First-principles data

- Al3GaCu2(100) slab (P-4m2), terminated by half a plane of CuGaAl over CuAl2: DFT-r2SCAN E_surf 1.46 J m-2